Calculations on Sc2Au2CuAg (space group I4/mmm) with PET-MAD-S 1.6 (machine-learned potential) yield a volume of 17.7 Å³ per atom.